{"formula": "TaRhNiZn", "sg": "I-4m2, no. 119", "xc": "r2SCAN+rVV10", "density of states within about 0.2 eV of the Fermi energy [states/eV per atom]": 0.487, "Fermi-surface average of v_F [10⁵ m/s]": 1.732}